Simulation summary

Task: estimate the optB88-vdW result for NbIr$_{3}$ [Pm$\bar{3}$m] (fixed HfIr$_{3}$ cell).
Answer: calculated band-gap energy 0.00 eV

Task: estimate the PBEsol0 result for rock-salt rubidium iodide.
Answer: calculated band-gap energy 5.52 eV
In the lab, it shows a band gap of 6.3 eV (rock salt, mostly low-temperature values).

Q: What does HSE06@PBE give for potassium hexafluoroarsenate [R$\bar{3}$m]?
A: The calculated band-gap energy is 7.45 eV.

Q: What does GW (G0W0 from PBE) give for α-cesium chloride (under an applied pressure of 4.5 GPa)?
A: The calculated band-gap energy is 7.40 eV.
Experimentally, CsCl (Pm-3m) at ambient pressure has a band gap of 8.3 eV.